When ScGaN2 (R-3m) (at 7.5 GPa) is calculated with M05-2X, the calculated energy gap is 5.57 eV.
We ran HSE06 on WNi4 (I4/m) (+2.4% uniaxial strain along [110]) and found that its calculated energy gap is 0.00 eV.
When AlB5P5As (Pm, #6) (uniaxially strained by -1% along [010]) is calculated with HISS (remark: doubtful), the calculated energy gap is 0.60 eV.
When ordered In0.4Ga0.6Sb (Imm2, #44) is calculated with HSE12s, the calculated energy gap is 0.49 eV. When In0.4Ga0.6Sb (alloy, F-43m) is measured, the band gap is 0.4 eV (polycrystal, 300 K, electrical and optical).
We ran HSE12s on PbBrI (R-3m, #166) (+1% biaxial strain parallel to (0001)) and found that its calculated energy gap is 2.78 eV.
We ran HSE06 on Ag2O (Pnma) and found that its calculated energy gap is 0.00 eV. In experiments on Ag2O (Pn-3m), the band gap is 1.2 eV (300 K).
We ran optB88-vdW on Ti3Zn (P63/mmc) and found that its calculated energy gap is 0.00 eV.
When ZrPt2Se4Te2 (P3m1) is calculated with LDA, the calculated energy gap is 0.00 eV.
When GdFe2 (Fd-3m, #227) is calculated with HSEsol (remark: not the ground state), the calculated energy gap is 0.00 eV.
When SrCaO2 (I41/amd) is calculated with mTASK, the calculated energy gap is 5.60 eV.
When ordered Sn0.5Ge2.5C (R3m, #160) is calculated with HSE06, the calculated energy gap is 0.00 eV.
We ran HSE06 on Zr2SSe3 (C2/m) and found that its calculated energy gap is 1.08 eV.